Simulation summary

At the r²SCAN level, the (100) surface of Ta4NbC5 (C2/m) (18.3 Å film) (remark: doubtful: it includes the strain energy of another functional's geometry) shows a surface energy of 3.41 J/m².
According to PBE+D3(BJ), the KO4Cl (001) surface (Pnma, No. 62) (10.9 Å thick film) (remark: doubtful: it includes the strain energy of another functional's geometry) has a surface energy of 0.21 J/m².
According to PW91, the gamma-TiCu (100) surface (6.2 Å thick film) has a surface energy of 2.25 J/m².
At the MACE-MPA-0 (machine-learned potential) level, the GdFe2Ge2 (100) surface (I4/mmm, No. 139) (6.0 Å thick film) shows a surface energy of 1.50 J/m².
At the GGA-PBE level, the Ga2Al2P3As (010) surface (Cm, No. 8) (3.9 Å thick film) shows a surface energy of 0.56 J/m².
At the PET-MAD-S 1.6 (machine-learned potential) level, the (100) surface of TiNiSi2 (Pmn21) (5.7 Å film) shows a surface energy of 1.61 J/m².
At the GGA-PBE level, the TiW5 (010) surface (Cmmm, No. 65) (13.5 Å thick film) shows a surface energy of 3.15 J/m².
According to r2SCAN+rVV10, the RbSO2F (001) surface (P21/m, No. 11) (13.6 Å thick film) (remark: doubtful: it includes the strain energy of another functional's geometry) has a surface energy of 0.18 J/m².
According to GGA-PBE, the TaSiC2 (11-20) surface (R3m, No. 160) (4.8 Å thick film) (remark: doubtful: it includes the strain energy of another functional's geometry) has a surface energy of 1.96 J/m².